When a neutral missing Al atom in Al1 Zn1 (space group P4/nmm, tetragonal) (32-atom host supercell, Zn-rich regime) is calculated with r2SCAN+rVV10, the formation energy is 0.69 eV. We ran r2SCAN+D4 on a neutral missing Cl atom in Ca1 Cl3 Rb1 (space group R3c, rhombohedral) (30-atom cell, chemical potentials of the pure elements) and found that its formation energy is 4.89 eV. When a neutral missing Ti atom (8-fold site) in ordered TiNiCuIn0.5Al0.5 (space group P-4m2, tetragonal) (32-atom cell, chemical potentials of the pure elements) is calculated with SG4 (remark: doubtful: it includes the strain energy of another functional's geometry), the formation energy is 2.02 eV. We ran PBEsol on a neutral missing Pd atom (next to 2 Ge and 9 Pd) in Ge1 Pd4 (space group Cmmm, orthorhombic) (30-atom host supercell, Ge-rich regime) and found that its formation energy is 0.98 eV. When a neutral missing O atom (site 2 of 2) in Cr2 O8 Sr1 Y1 (space group I-4m2, tetragonal) (36-atom cell, chemical potentials of the pure elements) is calculated with r2SCAN (remark: doubtful: it includes the strain energy of another functional's geometry), the formation energy is 3.71 eV. We ran HSE06 on a neutral missing N atom (site 3 of 3) in ordered W0.875Mo0.125N (space group P2, monoclinic) (32-atom cell, chemical potentials of the pure elements) (remark: doubtful: it includes the strain energy of another functional's geometry) and found that its formation energy is -0.61 eV. When a neutral missing Se atom (next to 3 Cd and 1 Zn) in ordered Cd0.6Zn0.4S0.2Se0.8 (space group Cm, monoclinic) (30-atom cell, chemical potentials of the pure elements) is calculated with PET-OMat-S (machine-learned potential), the formation energy is 2.40 eV. When a neutral missing Pd atom (14-fold site) in B2 Cu5 Pd5 (space group F-43m, cubic) (24-atom cell, chemical potentials of the pure elements) is calculated with MACE-MPA-0 (machine-learned potential), the formation energy is 2.05 eV. When a neutral Mg vacancy in MgZr3N (space group Pm-3m) (35-atom cell, from the pure elements) is calculated with PET-MAD-S 1.6 (machine-learned potential), the formation energy is 2.64 eV. We ran r2SCAN on a neutral native Sn interstitial in Pb4 Se4 Sn1 Te1 (space group Cm, monoclinic) (30-atom cell, chemical potentials of the pure elements) and found that its formation energy is 2.70 eV. We ran r2SCAN on a neutral missing N atom (next to 1 Hf and 5 Ti) in Hf1 N6 Nb1 Ti4 (space group Pm, monoclinic) (24-atom cell, chemical potentials of the pure elements) and found that its formation energy is 3.02 eV. We ran r2SCAN on a neutral missing S atom (site 1 of 2) in In1 S4 Zr2 (space group P2/m, monoclinic) (28-atom cell, chemical potentials of the pure elements) and found that its formation energy is 3.93 eV.